Calculated properties

r2SCAN run on Y2AgAu3Al4 (P-4m2, no. 115) finished: second-order elastic constant C11 = 161 GPa, second-order elastic constant C12 = 67.3 GPa, second-order elastic constant C13 = 92.5 GPa, second-order elastic constant C33 = 154 GPa, second-order elastic constant C44 = 46.2 GPa, second-order elastic constant C66 = 37.4 GPa